DFT results

HSE06 ΔSCF on r²SCAN geometries gives a Ga atom (neighbours O at 1.80, 1.89 and 1.99 Å; H at 1.59 Å; nearest metal Zn at 3.20 Å; 1.59 Å from the defect) at an O vacancy holding one H (charge -1; as H on metal; the missing O was bonded to 2 In, 1 Ga and 1 Zn; nearest metals Ga at 1.7 Å, Zn at 2.6 Å, In at 2.6 Å, In at 3.0 Å and Zn at 3.4 Å) in low-density a-InGaZnO$_4$ model with ρ = 4.75 g·cm⁻³ (remark: not checked against measurements; a learned potential made the glass; it may ionize in a larger cell; metals trap two of the electrons, and in HSE06 such forms are almost never as stable as charge +1; includes a lasting rearrangement of the glass; without the cell's charged background, about 0.2 eV higher per unit of positive charge) a Ga 2p binding energy relative to the average for gallium in the defect-free film of -0.29 eV.